SrAg2F6 [P21/m] | r²SCAN shifted to the HSE06 gap | onset of direct absorption at 1 per μm: 2.97 eV | theoretical onset above band gap: 0.09 eV | onset of direct absorption at 10 per μm: 2.97 eV | direct absorption at 589 nm: 0.00 per μm | efficiency of an ideal solar cell 0.5 μm thick by direct absorption: 4.8 %